First-principles data

At the r2SCAN level, Sn substituting for As (Sn_{As}) in GaAs (total magnetic moment 1 μB for q = 0 and 0 μB for q = -1) (remark: depends on the cell's size; such barriers missed their lab check, and real ones can be far lower) shows a non-radiative electron-capture barrier by Marcus theory, starting from charge state 0 of 2.02 eV and a Marcus barrier height for hole trapping at the defect with charge -1 of 0.02 eV.
According to r2SCAN, Cd on Ga's site next to Mg on Ga's site in wurtzite GaN in P63mc (net spin 2 μB at charge 0 and 1 μB at charge -1) (remark: such barriers missed their lab check, and real ones can be far lower) has a Marcus barrier height for hole trapping at the defect with charge -1 of 0.00 eV.
At the HISS level, Pd substituting for Ga (Pd_{Ga}) in GaP (total magnetic moment 3 μB for q = 0 and 2 μB for q = -1) (remark: the spin is unsure; such barriers missed their lab check, and real ones can be far lower) shows a non-radiative electron-capture barrier by Marcus theory, starting from charge state 0 of 2.45 eV and a Marcus barrier height for hole trapping at the defect with charge -1 of 0.61 eV.
At the r2SCAN level, the vacancy–P complex (V_{Ge}–P_{Ge}) in zinc-blende Si0.5Ge0.5 (chemically ordered alloy, total spin moment of 0 μ_B in the +1 charge state and 1 μ_B in the 0 charge state, with the 0 state in a metastable geometry) (remark: the same atoms are lower as another defect; such barriers missed their lab check, and real ones can be far lower) shows a non-radiative electron-capture barrier by Marcus theory, starting from charge state +1 of 1.09 eV, a height of the crossing point above the initial-state minimum in the configuration coordinate diagram, hole capture at q = 0 of 0.02 eV and a Marcus barrier height for hole trapping at the defect with charge 0 of 0.02 eV.
At the HSE06 level, the vacancy–C complex (V_{O}–C_{O}) in baddeleyite-type HfO2 (O sites with 4 Hf ligands, mean bond length 2.20 Å, and 3 Hf ligands, mean bond length 2.08 Å, net spin moment 1 μB when the charge is +1 and 0 μB when it is 0) (remark: one charge is never the lowest (negative U); the host also self-traps holes; such barriers missed their lab check, and real ones can be far lower) shows a Marcus barrier height for hole trapping at the defect with charge 0 of 0.39 eV.
At the r2SCAN level, the Te–Sn complex (Te_{Si}–Sn_{Si}) in Si (total magnetic moment 0 μB for q = +2 and 1 μB for q = +1) (remark: other motions may carry the capture; depends on the cell's size; such barriers missed their lab check, and real ones can be far lower) shows a non-radiative electron-capture barrier by Marcus theory, starting from charge state +2 of 0.89 eV.
According to DD-r2SCAN, vanadium substituting for Hf in hafnon (HfSiO4) (total magnetic moment 1 μB for q = 0 and 2 μB for q = -1) (remark: the carrier changes its orbital on the way; such barriers missed their lab check, and real ones can be far lower) has a Marcus barrier height for hole trapping at the defect with charge -1 of 0.46 eV.
According to HISS, the Si–Al complex (Si_{N}–Al_{Si}) in beta-Si3N4 (on N bonded to 3 Si at 1.73 Å on average, magnetization 0 μB per cell at charge +2 and 1 μB per cell at charge +1) (remark: it has rearranged away from the named sites; one charge is never the lowest (negative U); such barriers missed their lab check, and real ones can be far lower) has a non-radiative electron-capture barrier by Marcus theory, starting from charge state +2 of 0.93 eV, a height of the crossing point above the initial-state minimum in the configuration coordinate diagram, hole capture at q = +1 of 0.04 eV and a Marcus barrier height for hole trapping at the defect with charge +1 of 0.02 eV.
According to HSE06, the C–Mg complex (C_{i}–Mg_{Si}) in 4H-SiC in P63mc (k configuration on the Si sublattice, M(q = 0) = 0 μ_B, M(q = -1) = 1 μ_B) (remark: other motions may carry the capture; such barriers missed their lab check, and real ones can be far lower) has a non-radiative electron-capture barrier by Marcus theory, starting from charge state 0 of 0.09 eV.
According to HSE06, the F–Al complex (F_{i}–Al_{Si}) in α-quartz SiO2 in P3221 (total magnetic moment 0 μB for q = 0 and 1 μB for q = -1) (remark: the same atoms are lower as another defect; a lower electronic state was found; the carrier changes its orbital on the way; one vibration describes it poorly; such barriers missed their lab check, and real ones can be far lower) has a non-radiative electron-capture barrier by Marcus theory, starting from charge state 0 of 0.16 eV, a height of the crossing point above the initial-state minimum in the configuration coordinate diagram, hole capture at q = -1 of 0.10 eV and a Marcus barrier height for hole trapping at the defect with charge -1 of 0.13 eV.
At the r2SCAN level, the H–W complex (H_{i}–W_{Hf}) in ordered Hf0.5Zr0.5O2 in Pc (net spin moment: 1 μB for charge +2, 2 μB for charge +1, metastable defect configuration for charge +1) (remark: the pair isn't bound at some charges; such barriers missed their lab check, and real ones can be far lower) shows a non-radiative electron-capture barrier by Marcus theory, starting from charge state +2 of 0.30 eV.
At the r2SCAN level, the O–W complex (O_{i}–W_{In}) in InGaZnO4 in P2/m (cations ordered, In site, first shell of 6 O with mean distance 2.19 Å, m_tot = 0 μB at q = +1 and 1 μB at q = 0, metastable (not lowest-energy) state at q = +1) (remark: one charge would lose its carrier to a band; from an extrapolated curve; such barriers missed their lab check, and real ones can be far lower) shows a non-radiative electron-capture barrier by Marcus theory, starting from charge state +1 of 0.29 eV and a Marcus barrier height for hole trapping at the defect with charge 0 of 0.33 eV.